Calculated properties

formula, system, theory, remark, result
single Ru adatom at a type-A step edge (square microfacet) of Zn(0001), -, r2SCAN+rVV10, "this method missed its lab check on barriers; the adatom is metastable, as it's lower once it enters or rearranges the surface; the adatom is partly embedded, or the surface buckles under it; probably depends on the cell's size", diffusion barrier for hopping along the lower step edge 0.566 eV
"SiO2(0001) (α-quartz, 9.7 geminal SiOH/nm²)", "etch step (*O)SiF3 + FNO(g) → *ONO + SiF4(g) (FNO breaking the last Si-O back bond; once the site has reacted with 1 HF), 1.44 nm² surface cell", transition-state theory on HSE06-D3(BJ)//r2SCAN+rVV10 with a ωB97M-V cluster correction, r2SCAN+rVV10 missed its lab check on barriers; a lower path may exist, "log₁₀[r(1 Torr, 25 °C)/s⁻¹] for reaction from the gas phase (r per free site) -17.0; log₁₀[r(1 Torr, 250 °C)/s⁻¹] for reaction from the gas phase (r per free site) -9.5; log₁₀[r(1 Torr, 600 °C)/s⁻¹] for reaction from the gas phase (r per free site) -5.4; base-10 log of the barrier-crossing rate constant (s⁻¹) at 25 °C, intermediate as initial state -7.1; base-10 log of the barrier-crossing rate constant (s⁻¹) at 250 °C, intermediate as initial state 1.6"
adsorbate-free Al(111), "C atom (in CO; bonded to O, and to Al of the surface) of reacted CO2 (split into O (on Al) and CO (on Al)), surface coverage 0.91 nm⁻²", r2SCAN on r2SCAN+rVV10 geometries, other products may be lower, "ground-state Bader charge of C 0.68 e; final-state Bader charge of C, including the core-hole charge -0.01 e; Bader electrons gained by the adsorbate upon core-hole creation (overestimates the charge transfer) 1.13"
In-Ga-O in the amorphous phase (In:Ga at. ratio 3:1), "O atom (bonded to 3 In and 1 Ga; 2.46 Å from the defect) at interstitial H (charge -1; as H on metal; nearest metals In at 1.7 Å, In at 2.0 Å, In at 3.0 Å, In at 3.3 Å and In at 3.4 Å)", DFT-r2SCAN, "not checked against measurements; a learned potential made the glass; usually not the lowest form at this charge; without the cell's charged background, about 0.2 eV higher per unit of positive charge; with the core hole its sign may differ", initial-state contribution to the O 1s binding energy shift from the average over O atoms in the defect-free film -0.03 eV; initial-state oxygen 1s core-electron binding energy minus that of the same atom without the defect -0.02 eV
an O vacancy near the interface of GeO2 on Ge(001), "5.1 Å into the amorphous GeO2 from interface 2, total charge +1, reaction: among the atoms of Ge-H-Ge, a step that breaks Ge-H and forms O-H", DFT-r2SCAN, "one path at one site in one model; a more direct path may be much lower; more than one step, with one saddle converged; only H's modes are counted; not checked against measurements", "ZPE correction to the forward barrier (H) -0.069 eV; zero-point energy correction to the forward activation energy, with deuterium -0.049 eV; ZPE correction to the reverse activation energy (H) -0.149 eV; ΔZPE of the reverse barrier with deuterium -0.105 eV; zero-point energy of the products minus that of the reactants, with hydrogen 0.080 eV; ZPE correction to the reaction energy (D) 0.057 eV"
cation-codoped polar orthorhombic ZrO2 containing Ga (9.38% of cation sites) and V (9.38% of cation sites), "stress-free, Zr26Ga3V3O64 SQS supercell, one configuration", r2SCAN+rVV10, the polar phase is strongly distorted, average Born effective charge of Ga 3.49 e; average Born effective charge of Zr 5.44 e; average Born effective charge of V 5.52 e; average Born effective charge of O -2.63 e
reaction CHCHCH* → C2H2* + CH* on Al/Cu-terminated η2-CuAl(001) (axes b < c < a), -, harmonic transition-state theory on RPBE//rev-vdW-DF2, the surface itself rearranges, "log10 of the forward rate constant in s⁻¹ at 200 °C -9.9; log10 of the forward rate constant in s⁻¹ at 300 °C -5.9; log10 of the forward rate constant in s⁻¹ at 400 °C -3.1; lg(k_rev/s⁻¹) at 300 °C, site-normalised, unit coverages -1.8"
gaseous GaPhCl2, name: dichloro(phenyl)gallium, binary-encounter-Bethe (BEB) theory on G0W0 levels//ωB97X-D3(BJ), not checked against measurements, total electron-impact ionization cross section at 10 eV 0.0758 Å²; total electron-impact ionization cross section at 12 eV 0.844 Å²; total electron-impact ionization cross section at 15 eV 3.61 Å²; total electron-impact ionization cross section at 20 eV 8.82 Å²; total electron-impact ionization cross section at 30 eV 16.0 Å²; total electron-impact ionization cross section at 50 eV 21.7 Å²
wurtzite ZnO, "Mg on the Zn site next to Ag on the Zn site (MgZn–AgZn), defect charge 0, electron spin 1/2, point symmetry ~C1", PBEsol on HSE06 geometries, -, spin population summed over all Ag atoms 0.33 electrons; spin population summed over all Mg atoms 0.00 electrons; spin population summed over all O atoms 0.59 electrons; spin population summed over all Zn atoms 0.08 electrons
reaction Ni(tmeda)Cl2* → NiCl2* + tmeda* on Al-terminated NiAl(100), tmeda: tetramethylethylenediamine, RPBE//rev-vdW-DF2, "may be bound too weakly, as this method favours another spin; the barrier may be far too high, as the path may not begin at the reactant's lowest pose; it probably has a faster way to split; only an estimate, as no saddle converged", "reaction barrier measured from the adsorbed reactant 0.58 eV; transition-state level on the energy profile, with the gas-phase reactant as zero -2.72 eV"
wurtzite-structure AlN containing 12.5 at.% strontium and 12.5 at.% hafnium relative to total cations, "zero pressure, one Al36Sr6Hf6N48 SQS, single-domain state", r2SCAN+rVV10, not checked against measurements, "piezoelectric tensor component e33 1.35 C/m²; piezoelectric tensor component e31 -0.58 C/m²; piezoelectric tensor component e15 -0.34 C/m²; substrate-clamped piezoelectric coefficient (e31,f) -1.14 C/m²"
gaseous SnMe(OMe)2, name: dimethoxo(methyl)tin, G0W0@ωB97X-D3(BJ)//ωB97X-D3(BJ), not checked against measurements, "EB of occupied level 1 (numbered from the HOMO, degenerate levels grouped) 8.2 eV; EB of occupied level 2 (numbered from the HOMO, degenerate levels grouped) 10.0 eV; EB of occupied level 3 (numbered from the HOMO, degenerate levels grouped) 10.3 eV; EB of occupied level 4 (numbered from the HOMO, degenerate levels grouped) 10.6 eV; EB of occupied level 5 (numbered from the HOMO, degenerate levels grouped) 10.9 eV; EB of occupied level 6 (numbered from the HOMO, degenerate levels grouped) 11.3 eV"